Simulation summary

At the HISS level, a Ga vacancy with added 2 H near the interface of amorphous SiO2 on amorphous InGaZnO4 (model 2) (2.4 Å into the amorphous InGaZnO4 from interface 1) (remark: one site in one model; a metastable level in HSE06; includes a wider rearrangement of the stack; the same calculation in HSE06 missed its lab check) shows a Fermi level above the amorphous InGaZnO4 VBM at which charge states 0 and -1 have equal formation energy of 1.07 eV.
According to transition-state theory on HSE06-D3(BJ)//r2SCAN+rVV10, the reaction [C4H9S]* + HfI4 → I* + [C4H9S]HfI3 at a full inhibitor layer of butanethiol (bound by BuSH + OH* → C4H9S* + H2O; 3.3 per nm²), less one molecule per cell, on amorphous HfO2 with 6.7×10¹⁴ OH/cm² (1.19 nm² cell, gas at 10 Pa) (remark: not checked against measurements; from a constrained structure, not a true saddle; one patch of a glass that a learned potential made; with estimated vibrations) has a log10[k(250 °C)/s⁻¹] for the adsorbed precursor state reacting of 11.8.
At the HSE06 ΔSCF on r2SCAN+rVV10 geometries level, an O atom (in C2H6AlO3; bonded to 2 O) of the adsorbed product of the step O-AlMe2* + O3 → O-AlMe(CH2-OOOH)* (earlier: AlMe3 monomer binds at O-H and loses Me as CH4) on α-Al2O3 (0001) (hydroxylated, bridging OH: 15.3 nm⁻²) (coverage 0.73 per nm²) (remark: not checked against measurements; the product may have lower forms; less sure, as electrons probably drifted into a level that the hole pulls down) shows a core-level O 1s binding-energy shift (relative to O bonded to 2 O in gaseous O3) of -8.86 eV.
According to HSE06 on r2SCAN geometries, 3C-SiC:B (F-43m, [B] = 3.0×10²¹ cm⁻³, 6.25% of C sites) (periodic array of neutral dopants, at the undoped r2SCAN lattice, no spin-orbit coupling) (remark: not checked against measurements) has a VBM position above EF in the charged, jellium-compensated undoped cell with the same hole count of 0.294 eV.